{"formula": "3C-carborundum", "sg": "No. 216", "case": "manganese-for-carbon substitution, charge +1, 2 unpaired electrons, Mn relaxed off the site, like an interstitial beside a vacancy", "xc": "HSE06 (partly with r2SCAN force constants) + T-matrix", "remark": "not checked against measurements; the defect's scattering is probably a little low; a charged defect's resonance can depend on the cell's size; leaves out scattering by the defect's spin or reorientation; from a small supercell, whose images affect the defect strongly", "frequency of the lowest phonon-scattering resonance, sharp or broad, determined from scattering phase shifts [THz]": 4.4}
{"formula": "Mn on the Sc site at the Σ3 (112)[1-10] symmetric tilt GB in L1_2 Al3Sc", "case": "0.61 solute atoms per nm²", "xc": "LDA", "manganese solute magnetic moment [μB]": 2.01}